DFT results

compound & system & functional & remark & thermochemical threshold at 0 K [eV] \\
\hline
the gas-phase dissociative ionization e⁻ + GeMe3(NEt2) → GeMe2(NEt2)⁺ + CH3 + 2 e⁻ & - & PBE0-D3(BJ)//ωB97X-D3(BJ) & not checked against measurements & 8.74 \\
gas-phase ion-pair formation e⁻ + Ir(cod) → Ir⁻ + cod⁺ + e⁻ & cod: 1,5-cyclooctadiene & ωB97M-V//ωB97X-D3(BJ) & not checked against measurements & 10.13 \\